Relaxed structures from a DFT study of gaseous WF6(thf); name: hexafluoro(tetrahydrofuran)tungsten

They can include metastable forms and fragments. An ion may have rearranged or come apart. Learned potentials proposed many of the starting structures.

The neutral form of WF6(thf) (4 C, 6 F, 8 H, 1 O and 1 W atoms, singlet), relaxed in ωB97X-D3(BJ):
20
pbc="F F F"
W -1.391 -1.107 -1.566
F -2.336 -1.136 0.04
F -1.735 0.716 -1.763
F -0.435 -2.44 -0.679
F -1.37 -2.438 -2.859
F -3.133 -1.151 -2.206
F 0.131 -0.618 -2.523
C 1.85 0.714 1.021
C 0.61 1.244 1.747
C -0.471 1.113 0.684
O -0.069 -0.054 -0.082
C 1.289 -0.463 0.236
H 2.656 0.406 1.702
H 2.251 1.477 0.335
H 0.372 0.61 2.616
H 0.718 2.281 2.095
H -1.478 0.925 1.077
H -0.499 1.973 0
H 1.234 -1.383 0.835
H 1.807 -0.67 -0.709

The cation of WF6(thf) (4 C, 6 F, 8 H, 1 O and 1 W atoms, charge +1, doublet), relaxed in ωB97X-D3(BJ):
20
pbc="F F F"
W -2.011 -1.71 -1.172
F -2.436 -1.064 0.497
F -1.097 -0.106 -1.462
F -0.414 -2.334 -0.458
F -2.821 -3.289 -0.807
F -3.522 -0.975 -1.863
F -1.482 -2.281 -2.818
C 1.381 0.359 1.522
C 0.23 1.327 1.206
C 0.678 1.963 -0.1
O 1.54 1.023 -0.739
C 1.86 -0.047 0.137
H 1.062 -0.511 2.11
H 2.197 0.861 2.067
H -0.72 0.792 1.054
H 0.075 2.08 1.99
H -0.076 2.249 -0.854
H 1.343 2.852 0.025
H 1.289 -0.903 -0.302
H 2.926 -0.285 -0.033

The anion of WF6(thf) (4 C, 6 F, 8 H, 1 O and 1 W atoms, charge -1, doublet), relaxed in ωB97X-D3(BJ):
20
pbc="F F F"
W 1.082 -2.603 -0.457
F 0.807 -3.917 0.865
F -0.509 -1.691 0.132
F 2.678 -3.481 -1.052
F 1.346 -1.271 -1.772
F 0.054 -3.693 -1.621
F 2.102 -1.499 0.712
C 0.517 1.545 0.177
C -0.625 1.425 -0.859
C -1.89 1.316 0.011
O -1.538 1.852 1.286
C -0.208 1.387 1.519
H 0.999 2.534 0.114
H 1.289 0.776 0.041
H -0.666 2.315 -1.507
H -0.5 0.54 -1.497
H -2.747 1.895 -0.369
H -2.186 0.257 0.12
H 0.22 1.989 2.336
H -0.225 0.324 1.821

The neutral form of WF5(thf) (4 C, 5 F, 8 H, 1 O and 1 W atoms, doublet), relaxed in ωB97X-D3(BJ):
19
pbc="F F F"
W -1.904 0.486 -1.327
F -1.085 2.141 -1.758
F -2.592 -1.204 -0.811
F -2.554 1.295 0.219
F -0.962 -0.398 -2.668
F -3.397 0.864 -2.379
C 1.949 0.166 0.752
C 1.182 -0.976 1.426
C -0.269 -0.618 1.147
O -0.217 0.063 -0.145
C 1.154 0.402 -0.522
H 1.935 1.068 1.384
H 2.997 -0.086 0.537
H 1.383 -1.055 2.504
H 1.434 -1.941 0.958
H -0.686 0.099 1.871
H -0.95 -1.471 1.037
H 1.437 -0.274 -1.342
H 1.144 1.438 -0.883

The cation of WF5(thf) (4 C, 5 F, 8 H, 1 O and 1 W atoms, charge +1, singlet), relaxed in ωB97X-D3(BJ):
19
pbc="F F F"
W -1.889 0.481 -1.317
F -1.184 2.153 -1.492
F -2.389 -1.243 -0.999
F -2.642 0.956 0.272
F -0.836 -0.071 -2.696
F -3.331 0.848 -2.323
C 1.939 0.147 0.707
C 1.146 -0.937 1.444
C -0.296 -0.549 1.191
O -0.25 0.065 -0.175
C 1.168 0.33 -0.584
H 1.957 1.085 1.283
H 2.978 -0.15 0.504
H 1.361 -0.964 2.521
H 1.356 -1.934 1.027
H -0.671 0.239 1.86
H -1.007 -1.383 1.136
H 1.402 -0.418 -1.354
H 1.188 1.343 -1.007

The anion of WF5(thf) (4 C, 5 F, 8 H, 1 O and 1 W atoms, charge -1, triplet), relaxed in ωB97X-D3(BJ):
19
pbc="F F F"
W 1.089 1.305 -1.306
F 1.685 1.886 0.468
F 1.945 -0.429 -0.958
F 0.366 0.563 -2.957
F 2.683 2.054 -2.168
F 0.086 2.952 -1.521
C -0.101 -0.592 1.644
C -0.343 -1.712 0.606
C -0.959 -0.978 -0.599
O -0.749 0.426 -0.35
C -0.869 0.596 1.072
H 0.966 -0.332 1.683
H -0.443 -0.858 2.657
H 0.605 -2.185 0.32
H -1.03 -2.487 0.984
H -0.491 -1.206 -1.563
H -2.049 -1.141 -0.667
H -1.945 0.563 1.329
H -0.446 1.574 1.325
